Computed values

ωB97M-V//ωB97X-D3(BJ) run on gas-phase dissociation NbCl4(NEtMe)⁻ → NbCl3(NEtMe)⁻ + Cl (remark: not checked against measurements) finished: dissociation energy at 0 K = 3.95 eV